{"formula": "ordered ZnS0.5Se0.5", "sg": "P3m1, #156", "case": "-3% (0001) biaxial strain", "xc": "DFT-PBEsol", "average electron effective mass [mₑ]": 0.14}
{"formula": "Ga2Al3As5", "sg": "I-4m2", "case": "+1.6% biaxial strain in the (001) plane", "xc": "AM05", "average electron effective mass [mₑ]": 0.06}
{"formula": "GeSiO4", "sg": "Cmmm", "case": "+2% uniaxial strain along [100]", "xc": "GLLB-SC", "average electron effective mass [mₑ]": 0.38}
{"formula": "VReS4", "case": "2D slab, both in-plane lattice constants changed by -2%", "xc": "LDA (VWN)", "remark": "doubtful", "average electron effective mass [mₑ]": 0.63}
{"formula": "Mg3Be3Zn2S8", "sg": "C2/m", "xc": "DFT-r2SCAN", "average electron effective mass [mₑ]": 0.61}
{"formula": "CaSnF6", "sg": "R-3, #148", "xc": "DFT-PBE", "average electron effective mass [mₑ]": 0.79}
{"formula": "Ga2Al5P2As5", "sg": "R3m, #160", "xc": "DFT-PBE", "average electron effective mass [mₑ]": 0.09}
{"formula": "SnSe2", "sg": "Ibam, #72", "expt.": "SnSe2 (trigonal, P-3m1): electron mass = 2.9 m_e (density-of-states)", "xc": "PBE+D3(BJ)", "average electron effective mass [mₑ]": 0.46}
{"formula": "CdAlS2Cl", "sg": "P2/m", "case": "on the lattice of CdScS2Cl", "xc": "DFT-PBE", "average electron effective mass [mₑ]": 0.19}
{"formula": "CaZn3O4", "sg": "R3m, #160", "xc": "DFT-r2SCAN", "average electron effective mass [mₑ]": 0.25}
{"formula": "InGa2AlO6", "sg": "R3", "case": "-0.5% uniaxial strain along [1-100]", "xc": "SCAN", "average electron effective mass [mₑ]": 0.27}
{"formula": "ordered Mg0.5Zn0.5O", "sg": "R3m, #160", "xc": "DFT-PBE", "average electron effective mass [mₑ]": 0.25}
{"formula": "ZrO2", "sg": "P42/nmc", "xc": "DFT-PBEsol", "average electron effective mass [mₑ]": 0.76}
{"formula": "CdMg6Se3Te4", "sg": "R3m", "xc": "DFT-PBEsol", "average electron effective mass [mₑ]": 0.17}
{"formula": "GaAl2N3", "sg": "Cm, #8", "xc": "GLLB-SC", "average electron effective mass [mₑ]": 0.28}
{"formula": "Ge2SbNbO6", "sg": "Amm2, #38", "xc": "DFT-PBE", "average electron effective mass [mₑ]": 0.45}